Simulation summary

According to r2SCAN+SOC, HfGaAs [P4/nmm] has a formation energy from the elements of -0.65 eV atom⁻¹.
According to PBEsol+D3, copper zinc silicon sulfide [Pmn2_1, no. 31] has a formation energy from the elements of -0.62 eV atom⁻¹.
At the rVV10 level, NbCu3 [Pm-3m, no. 221] shows a formation energy from the elements of 0.32 eV atom⁻¹.
At the PBEsol level, CaMgSe2 [R3m, no. 160] shows a formation energy from the elements of -1.57 eV atom⁻¹.